Calculated properties

Formula & Space group & Case & Method & Remark & Net spin on the atom (in its Voronoi cell) [electrons] \\
\hline
diamond cubic Si & Fd-3m & N on Si's site next to S on Si's site, charge 0, spin 1/2, about C3v symmetry, nucleus: Si with 1 N at 1.83 Å and 3 Si at 2.36 to 2.42 Å, 4.58 Å from the atom with the most spin, mean of 3 alike & DD-PBE0 on HSE06 geometries & the cell is far too small for this state; sensitive to the k-mesh & 0.020 \\
alpha-quartz GeO2 & P3121 & Y on Ge's site, charge +1, spin 1, about C1 symmetry, nucleus: Y with 7 O at 2.01 to 2.87 Å, part of the defect, 3.27 Å from the atom with the most spin & r2SCAN on HSE06 geometries & a lower, rearranged state exists; the ground state is unsure & -0.010 \\